monoclinic Au3InSb [P2/m, monoclinic] / DFT (PBEsol) / cell volume per atom 21.6 Å^3/atom